crystal	symmetry	case	theory	remark	result
perovskite CaTiO3 with 1 Sn for Ti in 8 formula units	-	stress-free, space group P1, pseudocubic axes a ≤ b ≤ c, single domain at 0 K and fixed strain	r2SCAN+rVV10 with PBEsol's Born charges and ε∞	this method missed its lab check; functionals disagree on how polar it is; the cell is polar, so this may be a frozen ferroelectric's response; r2SCAN+rVV10 overestimates undoped CaTiO3's permittivity	a-axis large-signal dielectric constant κ for a ±1 MV/cm field swing 152; induced polarization P_ind (1 MV/cm, E ∥ a, stiffer sense) 13.30 μC/cm²; stored energy density at 1 MV/cm along a (stiffer field polarity) 5.20 J/cm³; P(1 MV/cm) − P(0) along a in the softer sense 13.51 μC/cm²; a-axis stored energy density U at 1 MV/cm for the softer polarity 4.89 J/cm³
amorphous InGaZnO4	-	O atom (bonded to 3 In and 1 Zn; 2.80 Å from the defect) at an O vacancy holding two H (charge 0; as two H on metals; the missing O was bonded to 2 Ga and 1 Zn; nearest metals Ga at 1.7 Å, Ga at 1.9 Å, Zn at 2.0 Å, Zn at 3.8 Å and In at 3.9 Å)	r²SCAN	not checked against measurements; a learned potential made the glass; with the core hole its sign may differ	initial-state oxygen 1s core-electron binding energy minus its mean value in the film without defects 0.20 eV; ΔEB(O 1s, initial state) with respect to the same site in the defect-free cell -0.09 eV
amorphous InGaZnO_x (In/Ga/Zn molar ratio 1/3/2)	-	Ga atom (bonded to 4 O; 3.92 Å from the defect) at interstitial H (charge -1; as H on metal; nearest metals Zn at 1.9 Å, In at 1.9 Å, Ga at 2.6 Å, In at 2.8 Å and Zn at 2.8 Å)	HSE06 on r2SCAN geometries	such values missed their lab check; a learned potential made the glass; usually not the lowest form at this charge; includes a lasting rearrangement of the glass	quadrupole interaction constant C_Q of the ⁷¹Ga nucleus -20.9 MHz
gaseous SiHCl	-	name: chlorosilylene	PBE0-D3(BJ)//ωB97X-D3(BJ)	not checked against measurements	vertical EA 1.11 eV; vertical detachment energy (VDE) of the anion 1.42 eV
amorphous SiO2 with 4.1 OH per nm²	-	reaction O-H* + Si(OMe)4 → O-Si(OMe)3* + MeOH (first ligand exchange), 1.45 nm² cell	HSE06-D3(BJ)//r2SCAN+rVV10	r2SCAN+rVV10 missed its lab check on barriers; a higher saddle may lie on the way; one patch of a glass that a learned potential made	transition-state energy relative to the adsorbed state 1.49 eV; transition-state energy relative to the separated reactants 0.12 eV; reverse barrier height with respect to the products in their adsorbed state 1.00 eV
aqueous cleavage of the Ti-N bond of Ti(OOH)(OH)2-NHTi(OH)3 (a cluster model of titanium nitride in peroxide) by H3PO4	-	3 additional explicit water molecules, 1 M etchant, pathway in which the metal first binds the incoming group	B3LYP-D4/C-PCM	this method missed its lab check; the metal has fewer neighbors than in many solids, so may react far more easily than its film; the metal may hold too few waters; ωB97M-V's barriers on metals are below measured ones; forms with a further bridge, which can be much lower, were left out	increase in Gibbs energy at 25 °C across the pair of points setting the barrier in ωB97M-V 22.4 kJ mol⁻¹
a-Si:H (10% H, H12Si108 cell)	-	reaction Si-H + HF → Si-F + H2 of one molecule with one Si-H bond, at one 1.49 Å bond picked as typical, with the attacked Si bonded to 2 H and 2 Si, and the leaving H to 1 Si	transition-state theory on r2SCAN+rVV10	not checked against measurements; a learned potential made the glass; some cells of the glass have a lower form; no tunnelling or back reaction	log10 per-bond rate (s⁻¹, equilibrated with 1 bar of gas, 400 °C) -3.2; log10 per-bond rate (s⁻¹, equilibrated with 1 bar of gas, 900 °C) 0.8
C	Fd-3m	Ce on C's site, charge +2	GGA-PBEsol	from a small supercell, whose images affect the defect strongly	minimum cerium–carbon separation r_min 1.86 Å; spring constant for stretching between cerium and the closest carbon atom 25.1 eV/Å²; d(Ce–C) for the 2nd–4th nearest C atoms 2.01 Å; Ce–C stretching force constant for the 2nd to 4th nearest C atoms 21.3 eV/Å²
a-HfO2 with an OH site density of 6.7 sites/nm²	-	tetrakis(dimethylamido)hafnium adsorbed on a full inhibitor layer of trimethoxy(propyl)silane (bound by Si(nPr)(OMe)3 + H* → SiC5H13O2* + CH4O; 2.5 per nm²), less one molecule per cell,, 1.19 nm² supercell	optB88-vdW//r2SCAN+rVV10	not checked against measurements; one patch of a glass that a learned potential made	adsorption energy for molecular (undissociated) adsorption, negative if favorable -1.20 eV
wz-Al0.83Sc0.17N with a cation-site Gd concentration of 16.7%	-	zero stress, one Al32Sc8Gd8N48 special quasirandom structure (SQS)	r2SCAN+rVV10	-	mean in-plane Born effective charge of N (plane normal to c) -2.80 e; mean BEC of N along c -2.93 e
the reaction H2O* → OH* + H* on Ni(111)	-	-	harmonic transition-state theory on RPBE//rev-vdW-DF2	-	log10 of the forward rate constant in s⁻¹ at 200 °C 3.3; log10 of the forward rate constant in s⁻¹ at 300 °C 4.8; log10 of the forward rate constant in s⁻¹ at 400 °C 5.9; log10 of the site-normalized backward rate constant in s⁻¹ at unit coverages, 300 °C 4.2; log10 of the reaction probability per incident gas molecule at 300 °C -9.9
[MoO2F3(OH)]²⁻(aq)	-	singlet with a distorted octahedral ligand arrangement	ωB97M-V/SMD//B3LYP-D4 with no outer waters	-	lowest Mo–F Wiberg bond index 0.35; greatest Wiberg index W(Mo–F) 0.48; Wiberg bond order, Mo–oxo (minimum) 1.63; highest Wiberg bond index between molybdenum and an oxo oxygen 1.68; Mo-OH bond order (Wiberg) 0.68